DD-RSH-CAM run on zircon-type hafnium silicate, Gd-for-Hf substitution finished: distance from the Gd atom to its nearest neighbour, O (charge +1) = 2.16 Å, displacement of the Gd atom from the lattice site (charge +1) = 0.21 Å, distance from the Gd atom to its nearest neighbour, O (charge 0) = 2.18 Å, displacement of the Gd atom from the lattice site (charge 0) = 0.11 Å, distance from the Gd atom to its nearest neighbour, O (charge -1) = 2.25 Å, displacement of the Gd atom from the lattice site (charge -1) = 0.00 Å